Calculated properties

## borosilicate glass (Si30B8O72 model, Si:B = 15:4), reaction B-O + HCl → B-Cl + H-O of one molecule with one B-O bond, at the transition state, at one 1.37 Å B–O bond picked for a low product, with the attacked B bonded to 3 O, and the leaving O to 2 B at 130° to the bond
r2SCAN+rVV10 results
remark: the glass is a bond-switching model
Bader charge on the attacked B atom: 2.38 e
QTAIM charge of the leaving O atom: -1.55 e
net atomic charge of the molecule's Cl from Bader analysis: -0.62 e
Bader charge on the transferred H atom: 0.60 e